bare Cu(100), ordered monolayer of the phosphonic acid C12H27O3P (R-PO(OH)2 → RPO3H* + ½ H2, R = dodecyl) | BEEF-vdW on rev-vdW-DF2 geometries (remark: not checked against measurements; a small difference, which magnifies errors) | reaction energy per added molecule (on going from 3.94 to 4.51 per nm², negative if favourable) -3.1 eV
InGaZnO4 (P2/m), Tc on Ga's site, Ga and Zn ordered in rows, charge +3, spin 1/2, about Cs symmetry, nucleus: In with 6 O at 2.11 to 2.37 Å, 3.7 Å from the atom with the most spin, mean of 2 alike | HSE06 (remark: the isotropic part lacks core polarization) | isotropic ¹¹⁵In hyperfine coupling a 6.07 MHz | axial ¹¹⁵In hyperfine coupling b (A∥ = a + 2b) 1.01 MHz
zinc-blende SiGe (F-43m), C on Si's site next to a vacancy of Si, an ordered alloy, charge +1, spin 1/2, about Cs symmetry, nucleus: Si with 4 Ge at 2.39 to 2.47 Å, 2.47 Å from the atom with the most spin, mean of 2 alike | HSE06 (remark: sensitive to the k-mesh; the isotropic part lacks core polarization) | isotropic ²⁹Si hyperfine coupling a -14.2 MHz | axial ²⁹Si hyperfine coupling b (A∥ = a + 2b) -3.89 MHz
the gas-phase dissociation HfCp(OH) → Hf(OH) + Cp | ωB97M-V//ωB97X-D3(BJ) (remark: not checked against measurements; spin-contaminated) | bond dissociation energy at 0 K 4.31 eV
clean AlN(11-20), neutral In atom on Al's site, 1.07 nm² cell | r²SCAN+rVV10 (remark: charges from the smooth valence density) | Bader charge of the In atom (in the top atomic layer) 1.46 e | Bader charge of the In atom (in the second atomic layer) 1.51 e | Bader charge of the In atom (in the third atomic layer) 1.51 e | Bader charge of the In atom (in the fourth atomic layer) 1.52 e | Bader charge of the In atom (in the fifth atomic layer) 1.52 e
isolated silver adatom at an A step on Ag(111) | transition-state theory on PBEsol with r²SCAN+rVV10's prefactor (remark: the same calculation in r2SCAN+rVV10 missed its lab check on barriers) | rate per path of descending the step by a hop (25 °C) 13000 s⁻¹ | rate per path of descending the step by a hop (100 °C) 550000 s⁻¹ | rate per path of descending the step by a hop (250 °C) 3.8e+07 s⁻¹ | rate per path of descending the step by a hop (400 °C) 3.9e+08 s⁻¹
bare W(110), Cl atom (in Cl4Ta; bonded to Ta) of reacted TaCl5 (split into Cl4Ta (on W) and Cl (on W)), coverage 0.88 per nm² | r²SCAN on r²SCAN+rVV10 geometries (remark: other products may be lower) | Bader charge of Cl (ground state) -0.57 e | Bader charge of Cl (with the core hole, counting its charge) 0.02 e | adsorbate's gain of Bader electrons with the core hole (which overstates the charge transfer) 0.79
an antiparallel bilayer of ZrSe2 sliding from AbC AcB to AbC BaC stacking, at -4% biaxial strain, sites lettered from the bottom, anions in capitals | LDA (remark: not checked against measurements; rough, as the gap is nearly or fully closed; the LDA lacks long-range dispersion) | interlayer binding energy 14.54 meV/Å²